DFT results

gas-phase dissociative electron attachment e⁻ + GaCl(NMe2) → Ga(NMe2) + Cl⁻ by ωB97M-V//ωB97X-D3(BJ) (remark: not checked against measurements) -> reaction threshold energy from thermochemistry at 0 K -1.16 eV
gas-phase dissociative ionization e⁻ + HfCp(OH) → Hf(OH)⁺ + Cp + 2 e⁻ by CCSD(T)//ωB97X-D3(BJ) (remark: not checked against measurements) -> reaction threshold energy from thermochemistry at 0 K 10.77 eV
gas-phase dissociative electron attachment e⁻ + InCl2(NHtBu) → InCl2⁻ + NHtBu by ωB97M-V//ωB97X-D3(BJ) (remark: not checked against measurements) -> reaction threshold energy from thermochemistry at 0 K -0.56 eV
the gas-phase dissociative electron attachment e⁻ + Ga(OMe)3 → Ga(OMe)2⁻ + OCH3 by ωB97M-V//ωB97X-D3(BJ) (remark: not checked against measurements) -> reaction threshold energy from thermochemistry at 0 K 1.38 eV
the gas-phase dissociative electron attachment e⁻ + ReO2F → ReO2⁻ + F by PBE0-D3(BJ)//ωB97X-D3(BJ) (remark: not checked against measurements) -> reaction threshold energy from thermochemistry at 0 K 3.48 eV
gas-phase ion-pair formation e⁻ + MnMe(CO)3 → MnMe(CO)2⁻ + CO⁺ + e⁻ by B2GP-PLYP-D3(BJ)//ωB97X-D3(BJ) (remark: not checked against measurements; the double hybrid and the other functionals disagree; a ground state's spin is unsure) -> reaction threshold energy from thermochemistry at 0 K 14.79 eV
gas-phase dissociative electron attachment e⁻ + SiHMe3 → SiMe3⁻ + H by ωB97M-V//ωB97X-D3(BJ) (remark: not checked against measurements) -> reaction threshold energy from thermochemistry at 0 K 3.13 eV
gas-phase dissociative ionization e⁻ + ZnMe(NC4H8) → ZnMe⁺ + NC4H8 + 2 e⁻, ligand: pyrrolidino by B2GP-PLYP-D3(BJ)//ωB97X-D3(BJ) (remark: not checked against measurements) -> reaction threshold energy from thermochemistry at 0 K 10.20 eV
the gas-phase dissociative ionization e⁻ + AgCl(CNMe) → AgCl⁺ + CNMe + 2 e⁻, CNMe: methyl isocyanide by B2GP-PLYP-D3(BJ)//ωB97X-D3(BJ) (remark: not checked against measurements) -> reaction threshold energy from thermochemistry at 0 K 11.61 eV
electron-impact ion-pair formation from gas-phase V(O)H3 giving rearranged V(O)H2⁺ and H⁻ by ωB97M-V//ωB97X-D3(BJ) (remark: not checked against measurements; unsure, as CCSD(T) disagrees) -> reaction threshold energy from thermochemistry at 0 K 8.60 eV
gas-phase dissociative ionization e⁻ + MoOCl(NMe2) → MoO(NMe2) + Cl⁺ + 2 e⁻ by PBE0-D3(BJ)//ωB97X-D3(BJ) (remark: not checked against measurements; a ground state's spin is unsure) -> reaction threshold energy from thermochemistry at 0 K 17.39 eV
ion-pair production in the gas phase (e + (CF3)2C=CH2 → (CF3)2CCH⁺ + H⁻ + e), parent molecule: hexafluoroisobutene by PBE0-D3(BJ)//ωB97X-D3(BJ) (remark: not checked against measurements) -> reaction threshold energy from thermochemistry at 0 K 13.82 eV
gas-phase dissociative ionization e⁻ + SiH3(dmae) → SiH2(dmae)⁺ + H + 2 e⁻, dmae: 2-dimethylaminoethoxo by ωB97M-V//ωB97X-D3(BJ) (remark: not checked against measurements) -> reaction threshold energy from thermochemistry at 0 K 8.19 eV
gas-phase dissociative electron attachment e⁻ + SiCl2(NHtBu) → SiCl(NHtBu)⁻ + Cl by PBE0-D3(BJ)//ωB97X-D3(BJ) (remark: not checked against measurements) -> reaction threshold energy from thermochemistry at 0 K 2.56 eV
F⁻ formation from gaseous TaOF by electron-induced ion-pair dissociation, leaving TaO⁺ by CCSD(T)//ωB97X-D3(BJ) (remark: not checked against measurements) -> reaction threshold energy from thermochemistry at 0 K 10.50 eV
Br⁻ formation from gaseous CF2Br by electron-induced ion-pair dissociation, leaving CF2⁺ by PBE0-D3(BJ)//ωB97X-D3(BJ) (remark: not checked against measurements) -> reaction threshold energy from thermochemistry at 0 K 9.59 eV
gas-phase dissociative ionization e⁻ + Hf(NMe2)2(OH) → Hf(NMe2)2⁺ + OH + 2 e⁻ by ωB97M-V//ωB97X-D3(BJ) (remark: not checked against measurements) -> reaction threshold energy from thermochemistry at 0 K 11.23 eV
ionizing collision of an electron with a free SiFCl3 molecule producing SiFCl2 + Cl⁺ + 2e by PBE0-D3(BJ)//ωB97X-D3(BJ) (remark: not checked against measurements) -> reaction threshold energy from thermochemistry at 0 K 17.66 eV
gas-phase dissociative electron attachment e⁻ + Bi(NMe2)2 → Bi(NMe2)⁻ + NMe2 by r2SCAN-D4//ωB97X-D3(BJ) (remark: not checked against measurements) -> reaction threshold energy from thermochemistry at 0 K 0.26 eV
the gas-phase dissociative electron attachment e⁻ + CF3OCHF2 → CF3O⁻ + CHF2, parent molecule: difluoromethyl trifluoromethyl ether by B2GP-PLYP-D3(BJ)//ωB97X-D3(BJ) (remark: not checked against measurements) -> reaction threshold energy from thermochemistry at 0 K -0.09 eV
dissociative electron attachment to gas-phase AlOI yielding O⁻ and AlI by r2SCAN-D4//ωB97X-D3(BJ) (remark: not checked against measurements) -> reaction threshold energy from thermochemistry at 0 K 3.17 eV
dissociative electron attachment to gas-phase CFCl2Br yielding F⁻ and CCl2Br by ωB97M-V//ωB97X-D3(BJ) (remark: not checked against measurements) -> reaction threshold energy from thermochemistry at 0 K 1.18 eV
dissociative electron ionisation of an isolated CHCl2I molecule into CHClI⁺, atomic chlorine and 2 outgoing electrons by r2SCAN-D4//ωB97X-D3(BJ) -> reaction threshold energy from thermochemistry at 0 K 11.00 eV
gas-phase electron-impact dissociative ionization e + SnF2(OH) → SnF2⁺ + OH + 2e by B2GP-PLYP-D3(BJ)//ωB97X-D3(BJ) (remark: not checked against measurements) -> reaction threshold energy from thermochemistry at 0 K 12.64 eV
non-resonant production of the fragment ion pair Ir⁺ + OAc⁻ by electron impact on gaseous Ir(OAc) by CCSD(T)//ωB97X-D3(BJ) (remark: not checked against measurements; a ground state's spin is unsure) -> reaction threshold energy from thermochemistry at 0 K 8.61 eV
H⁻ formation from gaseous CH2SiH3 by electron-induced ion-pair dissociation, leaving SiH2CH2⁺, parent molecule: silylmethyl radical by PBE0-D3(BJ)//ωB97X-D3(BJ) (remark: not checked against measurements) -> reaction threshold energy from thermochemistry at 0 K 10.42 eV
gas-phase dissociative ionization e⁻ + LaCl2(NMe2) → LaCl(NMe2) + Cl⁺ + 2 e⁻ by PBE0-D3(BJ)//ωB97X-D3(BJ) (remark: not checked against measurements) -> reaction threshold energy from thermochemistry at 0 K 18.28 eV
gas-phase DEA reaction GeF3Cl + e⁻ → GeF2Cl⁻ + F by B2GP-PLYP-D3(BJ)//ωB97X-D3(BJ) (remark: not checked against measurements) -> reaction threshold energy from thermochemistry at 0 K 1.45 eV
gas-phase ion-pair formation e⁻ + SnCl2(NMe2)2 → SnCl2(NMe2)⁻ + NMe2⁺ + e⁻ by ωB97M-V//ωB97X-D3(BJ) (remark: not checked against measurements; a ground state's spin is unsure; the ion is taken intact, though it has a lower isomer) -> reaction threshold energy from thermochemistry at 0 K 7.83 eV
ionizing electron–MoH(CO)2 collision producing MoH(CO) + CO⁺ + 2e in the gas phase by B2GP-PLYP-D3(BJ)//ωB97X-D3(BJ) (remark: not checked against measurements) -> reaction threshold energy from thermochemistry at 0 K 16.10 eV
gas-phase dissociative ionization e⁻ + (CH2SiH3)2 → CH2SiH3⁺ (rearranged) + CH2SiH3 + 2 e⁻, parent molecule: 1,4-disilabutane by r2SCAN-D4//ωB97X-D3(BJ) (remark: not checked against measurements) -> reaction threshold energy from thermochemistry at 0 K 10.32 eV
gas-phase DEA reaction CF3CF2CHF2 + e⁻ → CF3CF2CHF⁻ + F, parent molecule: 1,1,1,2,2,3,3-heptafluoropropane by PBE0-D3(BJ)//ωB97X-D3(BJ) (remark: not checked against measurements) -> reaction threshold energy from thermochemistry at 0 K 3.28 eV